Computed values

At the HSE06 level, a Sc-for-Ta substitution in a sheet of TaMoS$_{2}$Te$_{2}$ (1 out of 6) shows a DOS within ~0.4 eV of E$_{F}$ of 0.281 states/eV per atom.
At the r²SCAN level, a C-for-Se substitution (site 1 of 4) in 4Ha-TaSe$_{2}$ (1 out of 32) (remark: doubtful: the cells may differ in a second way, such as a distortion that only some of them made, so their differences needn't come from the stated change) shows a DOS within ~0.4 eV of E$_{F}$ of 0.522 states/eV per atom.